| compound | case | method | remark | initial-state Ga 1s core-level shift (CLS) from the mean Ga binding energy in the defect-free film [eV] | initial-state gallium 1s core-electron binding energy minus that of the same atom without the defect [eV] |
|---|---|---|---|---|---|
| amorphous In-Ga-Zn oxide (In:Ga:Zn = 2:3:1) | Ga atom (bonded to 4 O; 3.55 Å from the defect) at an O vacancy holding one H (charge +1; as H on metal; the missing O was bonded to 2 In and 2 Ga; nearest metals Ga at 1.9 Å, In at 2.3 Å, Ga at 2.5 Å, In at 2.8 Å and Ga at 3.6 Å) | r2SCAN | not checked against measurements; a learned potential made the glass; without the cell's charged background, about 0.2 eV higher per unit of positive charge; with the core hole its sign may differ | -0.03 | 0.08 |